Simulation summary

RPBE//r2SCAN+rVV10 run on O adsorbed on clean Cu(111), coverage 1.5 nm⁻², removal of one surface atom as CuO(g), 0.66 nm² cell (remark: not checked against measurements; an upper bound) finished: ΔE_rem (minimum over sites found, any ligands supplied by the surface) = 4.59 eV
rev-vdW-DF2//r2SCAN+rVV10 run on monolayer H-terminated Si(110) (one H per top Si atom) after adsorbing 4.8 HCl molecules per nm², removal of one surface atom as SiCl2(g), 1.25 nm² cell (remark: not checked against measurements; a rebuilt layer, which a real surface needn't reach; an upper bound) finished: ΔE_rem (minimum over sites found, any ligands supplied by the surface) = 1.64 eV
r2SCAN+rVV10 run on surface obtained by adsorbing 7.8 HBr per nm² on the bare (101) face of anatase TiO2, removal of one surface atom as TiBr4(g), 1.16 nm² cell (remark: not checked against measurements; a rebuilt layer, which a real surface needn't reach; an upper bound) finished: ΔE_rem (minimum over sites found, any ligands supplied by the surface) = 3.22 eV
rev-vdW-DF2//r2SCAN+rVV10 run on F adsorbed on clean Al(111), coverage 10.9 nm⁻², removal of one surface atom as AlF(g), 0.83 nm² cell (remark: not checked against measurements; a rebuilt layer, which a real surface needn't reach; an upper bound) finished: ΔE_rem (minimum over sites found, any ligands supplied by the surface) = 1.89 eV
RPBE//r2SCAN+rVV10 run on reconstructed fluorinated monoclinic HfO2(-111) surface bearing F, after replacement of 4.6 O atoms per nm² with 2 F each, removal of one surface atom as HfF4(g), 1.31 nm² cell (remark: not checked against measurements; a rebuilt layer, which a real surface needn't reach; an upper bound) finished: ΔE_rem (minimum over sites found, any ligands supplied by the surface) = 0.99 eV
rev-vdW-DF2//r2SCAN+rVV10 run on initially bare TiN(100), after adsorbing 5.6 O per nm², removal of one surface atom as TiO2(g), 0.71 nm² cell (remark: not checked against measurements; a rebuilt layer, which a real surface needn't reach; an upper bound) finished: ΔE_rem (minimum over sites found, any ligands supplied by the surface) = 9.77 eV
RPBE//r2SCAN+rVV10 run on Si0.5Ge0.5(100)-(2×1), initially with one H on each dimer atom, in which 6.5 H per nm² have been swapped for Br, removal of one surface atom as SiBr4(g), 1.23 nm² cell (remark: not checked against measurements; an upper bound; one random arrangement of the alloy) finished: ΔE_rem (minimum over sites found, any ligands supplied by the surface) = 1.84 eV
HSE06//r2SCAN+rVV10 run on hydroxylated α-quartz SiO2(0001) with 9.7 geminal silanols per nm², after adsorption of 4.2 HF per nm², removal of one surface atom as SiF4(g), 1.44 nm² cell (remark: not checked against measurements; a rebuilt layer, which a real surface needn't reach; an upper bound) finished: ΔE_rem (minimum over sites found, any ligands supplied by the surface) = 3.09 eV
r2SCAN+rVV10 run on hydroxylated (111) surface of bixbyite In2O3 with 3.4 bridging OH groups per nm², following adsorption of 4.5 HF per nm², removal of one surface atom as InF3(g), 1.78 nm² cell (remark: not checked against measurements; a rebuilt layer, which a real surface needn't reach; an upper bound) finished: ΔE_rem (minimum over sites found, any ligands supplied by the surface) = 6.03 eV
HSE06//r2SCAN+rVV10 run on GaN(0001) with 75% of the surface Ga atoms terminated by NH2 and 25% by NH3, after replacement of 5.7 NH2/nm² with F, removal of one surface atom as GaF3(g), 1.05 nm² cell (remark: not checked against measurements; an upper bound; the polar slab has an unscreened field) finished: ΔE_rem (minimum over sites found, any ligands supplied by the surface) = 7.30 eV
RPBE//r2SCAN+rVV10 run on Br adsorbed on clean Ag(100), coverage 12.0 nm⁻², removal of one surface atom as AgBr(g), 1.33 nm² cell (remark: not checked against measurements; a rebuilt layer, which a real surface needn't reach; an upper bound) finished: ΔE_rem (minimum over sites found, any ligands supplied by the surface) = 1.21 eV